According to HSE06, Zn4As2Se (No. 63) has a theoretical least direct gap of 1.15 eV and a theoretical band gap with spin-orbit coupling of 1.09 eV.